Simulation summary

compound  space group  system  functional  remark  result
In-Ga-Zn oxide (amorphous, 1:3:2 metal atomic ratio)  -  O atom (bonded to 2 In and 2 Zn; 2.99 Å from the defect) at an O vacancy (charge 0; the missing O was bonded to 1 In and 2 Zn; nearest metals Zn at 1.8 Å, In at 1.8 Å, Zn at 1.8 Å, In at 3.4 Å and In at 3.4 Å)  LAK on r2SCAN geometries  such values missed their lab check; a learned potential made the glass  nuclear quadrupole coupling constant C_Q of ¹⁷O -0.73 MHz
monoclinic ZrO2  P21/c  Ti on Zr's site next to interstitial O, charge -1, spin 1/2, about C1 symmetry, nucleus: O with 3 Zr at 2.06 to 2.12 Å, 4.46 Å from the atom with the most spin  r2SCAN on HSE06 geometries  this charge is never the stable one; in a test radical the isotropic part was over 25% off the all-electron value  ¹⁷O isotropic hyperfine coupling constant -6.92 MHz; anisotropic ¹⁷O hyperfine coupling constant b (A∥ = a + 2b) -3.94 MHz